Sc2VCo2 (C2/c) by r2SCAN => bulk resistivity times mean free path along the axis where the product is largest 32.4 ×10⁻¹⁶ Ω m², current spin polarization -15 %
BaAu2SnS4 (I222) by r²SCAN+rVV10 => heat of formation -0.87 eV/atom
Rb2TlUTe4 (P2/m) by r²SCAN+rVV10 => Rb 4p electron count per atom (filled states) 6.0, occupied Rb 4p band centre relative to E_F -11.41 eV, Tl 6s electron count per atom (filled states) 1.8, occupied Tl 6s band centre relative to E_F -4.63 eV, Tl 6p electron count per atom (filled states) 1.3, U 6d electron count per atom (filled states) 2.5
Cs2Hg3Ge2S8 (P-1) by r²SCAN+rVV10 => average QTAIM atomic volume of Cs 38.0 Å^3, average QTAIM atomic volume of Hg 25.1 Å^3, average QTAIM atomic volume of Ge 12.6 Å^3, average QTAIM atomic volume of S 30.0 Å^3
La3Pd3Ge8 (C2/m) by r2SCAN => La-5d N(E_F) per eV per La atom 0.32, La-4f N(E_F) per eV per La atom 0.10, Pd-4d N(E_F) per eV per Pd atom 0.21, Ge-4s N(E_F) per eV per Ge atom 0.057, Ge-4p N(E_F) per eV per Ge atom 0.30
Nd2Mn3Cu9P7 (P-6) by r2SCAN => color coordinate L* 76, a* coordinate in CIELAB color space -1, color parameter b* 3, CIE 1976 a,b chroma 3
Tl2Ti3O7 (P2_1/m) by r2SCAN => calculated direct band gap with SOC 3.03 eV
Ca2Cu3O5 (Immm) by r²SCAN+U => Cu 3d electron count per atom (filled states) 9.2, DOS-weighted average of E − E_VBM over occupied Cu 3d states -3.86 eV, O 2p electron count per atom (filled states) 5.3, DOS-weighted average of E − E_VBM over occupied O 2p states -2.79 eV
ordered K0.25Na0.75F (Cmmm) by r2SCAN => shortest Na–F distance 2.29 Å, shortest K–F distance 2.51 Å
CaGa2Se4 (Fddd) by r2SCAN => heat of formation -1.18 eV/atom
Pd5Pt2Al (Pbam) by r2SCAN => free-carrier plasma energy without interband screening 4.25 eV, lowest principal unscreened plasma frequency 3.64 eV, LSPR quality factor −ε′/ε″ (λ = 633 nm) 0.77, fraction of incident sunlight absorbed by an opaque specimen 27 %, luminous transmittance T_lum for a 10 nm thin film 22 %, hyperbolic window width 0.00 eV
Rb2NaMoCl6 (Fm-3m) by r²SCAN+U+rVV10 => conduction-band effective mass 1.10 m0
YSc5Ni6 (Cmmm) by r2SCAN => Y-4d N(E_F) per eV per Y atom 0.55, Sc-3d N(E_F) per eV per Sc atom 0.55, Ni-3d N(E_F) per eV per Ni atom 0.44
PdSiSeS2 (C2/m) by r²SCAN+rVV10 => conduction-band effective mass 0.55 m0
YCu4 (I4/mmm) by r2SCAN => bulk modulus K 110 GPa
Sr2YPt4Ga3 (P-4m2) by r2SCAN => optical dielectric constant (real part, 633 nm) -5.9, ε″(633 nm) 11